{"formula": "Na3Ag2AuF6", "sg": "C2/m", "case": "-1.6% biaxial strain in the (001) plane", "xc": "hybrid DFT (HSE06)", "calculated band gap [eV]": 3.36}